Crystal & Space group & System & Functional & Calculated bandgap energy [eV] \\
\hline
S₆Sn₅Te₄ & P3m1 & under biaxial strain of +1.6% in the (0001) plane & vdW-DF-C09 & 0.0 \\